Simulation summary

rev-vdW-DF2 gives WHfSe₄ in P1 a density of states within about 0.4 eV of the Fermi energy of 0.547 states/eV per atom.